When the reaction Sc(N(CH3)2)3* → Sc(N(CH3)2)2* + N(CH3)2* on Al/Sc-terminated Al3Sc(111) precovered with 3.4 N(CH3)2 per nm² (2.03 nm² cell) is calculated with harmonic transition-state theory on RPBE//rev-vdW-DF2 (remark: the layer rearranges into a higher form than its reference, and a lower one may exist; an adsorbed state may be short-lived; may be too fast, as any rise to the separated fragments isn't counted; the reactant is unbound in this method, so this means little), the log10(k_1/s⁻¹), forward step, T = 200 °C is 6.9, the log10(k_1/s⁻¹), forward step, T = 300 °C is 8.0 and the log10(k_1/s⁻¹), forward step, T = 400 °C is 8.7.
We ran harmonic transition-state theory on RPBE//rev-vdW-DF2 on the reaction O₂* → 2 O* on Ru(10-15) precovered with 1.2 dmbd per nm² (1.69 nm² cell, dmbd: 2,3-dimethylbutadiene) (remark: an adsorbed state may be short-lived; it may split as it lands) and found that its log10(k_1/s⁻¹), forward step, T = 200 °C is 13.0, its log10(k_1/s⁻¹), forward step, T = 300 °C is 13.0 and its log10(k_1/s⁻¹), forward step, T = 400 °C is 13.0.